DFT results

crystal; space group; case; theory; remark; result
tetragonal Y8ZrN11; P4mm, No. 99; -; DFT (r2SCAN); -; "density 5.33 g/cm³; energy above competing phases 95 meV/atom; cohesive energy 6.26 eV/atom; states at Fermi level 0.10 per eV per atom"
orthorhombic iron(III) oxyfluoride; Pbam, No. 55; -; r2SCAN+U; -; volume 10.9 Å³/atom
tetragonal FePd3; I4/mmm, No. 139; -; DFT (r2SCAN); -; "surface energy of the lowest termination of the easiest face 1.59 J/m²; work function of the lowest termination of the easiest face 4.84 eV"
monoclinic CsKBi2Nb2WO12; C2, No. 5; -; DFT (r2SCAN); -; volume 17.8 Å³/atom
orthorhombic NaCdInI2Br2; Pnma, No. 62; -; DFT (r2SCAN); -; volume 33.5 Å³/atom
ScPd5Sn; P4/mmm; (101) surface; DFT (r2SCAN); -; surface energy 1.55 J/m2
(1 2 1) orthorhombic KNa2AuO2 surface; Ibam, No. 72; -; DFT (r2SCAN); -; surface energy 0.53 J/m2
La2Ir2O7; Fd-3m; -; r2SCANh; -; theoretical band gap 0.31 eV
cubic SrLaBiTe; F-43m, No. 216; V_{Te}^{×}, Te-rich; r2SCAN+rVV10; -; defect formation energy 4.34 eV
tetragonal Fe6Sb6O17; P-4, No. 81; -; r2SCAN+U; -; bulk modulus 64 GPa
monoclinic Ni18SiSb17; Cm, No. 8; -; DFT (r2SCAN); -; energy of formation -0.19 eV/atom
(0 1 1) orthorhombic CsHfVO5 surface; Pna2_1, No. 33; -; DFT (r2SCAN); may be polar; surface energy 0.79 J/m2